Calculated properties

[B2GP-PLYP-D3(BJ)//ωB97X-D3(BJ)] the gas-phase dissociative ionization e⁻ + AuS → Au⁺ + S + 2 e⁻ (remark: not checked against measurements; includes a large, rough spin-orbit shift): thermodynamic threshold energy at 0 K = 11.89 eV
[r²SCAN ΔSCF] amorphous indium gallium zinc oxide with an atomic ratio of In:Ga:Zn = 4:2:3, O atom (of a hydroxyl; neighbours In at 2.13 Å (which has 5 O), Zn at 2.16 Å (4 O), In at 2.22 Å (5 O); H at 0.976 Å; 0.98 Å from the defect) at interstitial H (charge +1; as a hydroxyl; nearest metals In at 2.6 Å, In at 2.7 Å, Zn at 2.9 Å, In at 3.2 Å and In at 3.3 Å) (remark: a learned potential made the glass; without the cell's charged background, about 0.2 eV higher per unit of positive charge): XPS chemical shift ΔE_b of the O 1s level relative to its mean in the defect-free film = 1.84 eV
[transition-state theory on optB88-vdW//r²SCAN+rVV10] H-capped silicon (100)-(2×1) surface, one H on each atom of the dimers, reaction Si-H* + Ru(cymene)(chd) → Si-Ru(chd)(cymene·H)* (Ru(cymene)(chd) = (1,3-cyclohexadiene)(p-cymene)ruthenium), 1.18 nm² supercell, gas pressure 10 Pa (remark: r2SCAN+rVV10 missed its lab check on sticking probabilities; a higher saddle may lie on the way; a lower path may exist; crowded by its periodic images; with estimated vibrations): log10 k_fwd (k_fwd in s⁻¹, adsorbed reactant) at 250 °C = 2.6
[r²SCAN+rVV10] bare monoclinic ZrO2(-111), surface Zr atom (bonded to 6 O, and to O of the adsorbate; 1.1 Å below the adsorbate-free surface's top heavy atom; one of 2 alike) beside the adsorbed product of the step MoO2Cl2 → MoO2Cl* + Cl*, coverage 0.75 per nm² (remark: the product may have lower forms): Zr-O bond length (min) = 2.05 Å, max. Zr-O bond distance = 2.23 Å, d(Zr–O_ads) = 2.31 Å